r²SCAN predicts that a Zn atom (bonded to 4 O and 1 H; to 4 O without the defect; 1.98 Å from the defect) at an O vacancy with one H 2.4 Å away (charge -1; as H on metal; the missing O was bonded to 2 In, 1 Ga and 1 Zn; the metals nearest to the vacant site are In at 1.5 Å, In at 1.8 Å, Zn at 2.6 Å, Ga at 2.9 Å and Zn at 3.7 Å) in amorphous phase of In-Ga-Zn-O with 5:1:3 cation stoichiometry (remark: such values missed their lab check; a learned potential made the glass; it may ionize in a larger cell; metals trap two of the electrons, and in HSE06 such forms are almost never as stable as charge +1; the sign means little, as η is near 1) has a ⁶⁷Zn C_Q of 10.7 MHz and a quadrupolar asymmetry parameter ηQ of 0.94.
rev-vdW-DF2 gives the reaction Cu(P(CH3)3)(Cp)* → Cu(P(CH3)3)* + (Cp)* on Al-terminated θ-CuAl2(001) precovered with 6.0 C2H5 per nm² (supercell area of 1.83 nm²) (remark: this method missed its lab check on clean surfaces' barriers; the saddle has no imaginary mode on a rigid slab; the surface itself rearranges; the layer rearranges into a higher form than its reference, and a lower one may exist; the search may have missed a lower arrangement of the layer; getting through the layer probably has a higher barrier; it binds differently on the clean surface) a difference in gas-referenced transition-state energy between the covered and clean surfaces (covered − clean) of 3.25 eV.
HSE gives an added Cl atom (bonded to 1 Ga at 2.41 Å and 1 Zn at 2.46 Å with an angle of 142°; 0.6 Å into the amorphous InGaZnO4 from the interface) at an O vacancy with added 2 Cl (charge 0; 0.9 Å into the amorphous InGaZnO4 from the interface) in a stack of a-Al2O3 on a-InGaZnO4 (remark: one small model of the interface; includes a wider rearrangement of the stack) a q_Cl (IAO, ground state) of -0.31 e.
r2SCAN on HSE06 geometries predicts that Tc(Ti) in rutile TiO2 (space group P42/mnm, tetragonal) (charge -1, spin 1, about D2h symmetry, nucleus: Ti with 6 O at 1.86 to 2.05 Å, 2.84 Å from the atom with the most spin, mean of 2 alike) (remark: not checked against measurements) has a ⁴⁷Ti QCC of 17.2 MHz.
ωB97M-V//ωB97X-D3(BJ) predicts that the product complex of the gas-phase abstraction TaBr5 + GeH3 → TaBr4 + GeH3Br (doublet) (remark: not checked against measurements; strong spin-orbit coupling is left out) has an enthalpy relative to the separated reactants at 298 K of -120.4 kJ/mol.
DD-r2SCAN + one-dimensional multiphonon theory with HSE06 coupling predicts that Se(O) in monoclinic ZrO2 (space group P21/c, monoclinic) (on O bonded to 3 Zr at 2.09 Å on average, magnetization 1 μB per cell at charge +1 and 0 μB per cell at charge 0) (remark: it has rearranged away from the named sites; one charge is never the lowest (negative U); the host also self-traps holes; from an extrapolated curve; such values missed their lab check badly, and real capture can be far faster) has a direct multiphonon hole capture cross-section at 300 K, charge state 0 of 8.3e-22 cm².
ωB97X-D3(BJ) gives gas-phase Al(CH3CH(CH3)O)(CH3)(OH) + H2O → Al(CH3CH(CH3)O)(OH)2 + CH4 a molar reaction entropy ΔrS at T = 298 K and p = 1 bar of -23.1 J/(mol K) and a ZPE correction to ΔH_rxn of 4.3 kJ/mol.
DD-PBE0 on HSE06 geometries predicts that the N(O)–N(O) pair in sinoite (Si2N2O) (charge -1, spin 1/2, about Cs symmetry, nucleus: Si with 1 O at 1.62 Å and 3 N at 1.72 to 1.73 Å, 3.14 Å from the atom with the most spin, mean of 2 alike) (remark: this charge is never the stable one) has a spin density integrated over the atom's Voronoi cell of 0.000 electrons.
LAK on r2SCAN geometries predicts that an O atom (bonded to 3 In; 3.43 Å from the defect) at interstitial H (charge -1; as a hydroxyl; nearest metals In at 2.4 Å, In at 2.7 Å, In at 2.7 Å, In at 3.0 Å and Ga at 3.2 Å) in amorphous phase of In-Ga-Zn-O with 3:1:1 cation stoichiometry (remark: such values missed their lab check; a learned potential made the glass; the structure isn't a minimum in HSE06; it may ionize in a larger cell; metals trap two of the electrons, and in HSE06 such forms are almost never as stable as charge +1) has a C_Q(¹⁷O) of 3.33 MHz.
HSE06 (relaxed in HSE06) gives a-In2O3:Cl_i (site where the -1 charge state is a chloride anion, Cl coordinated to three In atoms at 2.62, 2.68 and 2.88 Å, EF at the conduction band edge, with respect to 1/2 Cl2) (remark: a learned potential made the glass; not checked against measurements; one site in one model; a lower form exists; includes a lasting rearrangement of the glass) an E_f (q = -1) of -0.08 eV.
LAK on r2SCAN geometries predicts that an O atom (bonded to 2 Ga and 1 Zn at 1.82 to 1.96 Å) (the higher in coupling of 2 such) in amorphous Ga-Zn mixed oxide with a molar Ga-to-Zn ratio of 1:1 (defect-free quenched configuration #4) (remark: such values missed their lab check; a learned potential made the glass) has a C_Q(¹⁷O) of 5.46 MHz.
PBEsol ΔSCF on r2SCAN+rVV10 geometries gives an O atom (in C2H5OZn; bonded to C and Zn) of the adsorbed product of the step O-ZnEt* + N2O → O-Zn(OEt)* + N2 (earlier: ZnEt2 binds at O-H and loses Et as C2H6) on hydroxylated wurtzite ZnO(0001) with a bridging OH density of 5.6 × 10¹⁴ cm⁻² (adsorbed at a surface density of 0.92 × 10¹⁴ per cm²) (remark: its lab check passed, but had no case like this; the slab has an unscreened polarization field; the slab's own field lowers the top's lines by roughly 0.2 eV against the substrate's; the product may have lower forms) an O 1s BE (vs. E_vac of the adsorbate-free surface, one-point calibration to experiment) of 533.86 eV and a binding energy offset of the oxygen 1s photoemission peak from the substrate's own peak of 0.33 eV.
DD-PBE0 on HSE06 geometries gives interstitial Pt in 4H-SiC (space group P63mc) (4H polytype, charge -1, spin 1/2, about C1 symmetry, nucleus: C with 4 Si at 1.85 to 1.89 Å, 1.85 Å from the atom with the most spin) an isotropic ¹³C hyperfine coupling constant of 25.1 MHz, a ¹³C anisotropic hyperfine parameter b (A∥ = a + 2b) of 4.03 MHz and a spin density integrated over the atom's Voronoi cell of 0.046 electrons.
DFT-LDA gives a bilayer of PtSSe (S-Pt-Se from the bottom) sliding from AbC AbC to AbC BcA stacking (sites lettered from the bottom, anions in capitals) (remark: not checked against measurements; the LDA lacks long-range dispersion) an interlayer binding energy in AbC AbC stacking of 20.99 meV/Å².
r2SCAN with half a core hole predicts that an O atom (neighbours Ga at 1.88 Å (which has 4 O), Ga at 1.88 Å (5 O), In at 2.07 Å (5 O); 3.93 Å from the defect) at an O vacancy (charge 0; the missing O was bonded to 2 In, 1 Ga and 1 Zn; nearest metals Zn at 1.5 Å, In at 1.9 Å, Ga at 2.1 Å, In at 3.0 Å and Ga at 3.6 Å) in amorphous InGaZnO4 quenched at 3 K/ps (remark: such values missed their lab check; a learned potential made the glass; includes a lasting rearrangement of the glass) has a change in oxygen K-edge X-ray absorption onset energy from that of the same atom without the defect of 0.14 eV and an E_centroid(with defect) − E_centroid(without defect) for the same atom's O K-edge absorption of 0.01 eV.
r2SCAN+rVV10 gives free-standing graphene with a Stone-Wales defect and one O atom (remark: bonds of the sheet break open; only between two bound sites, not for getting free) a ZPE correction to Ea for passing through the sheet, from the adsorbed configuration of 0.00 eV.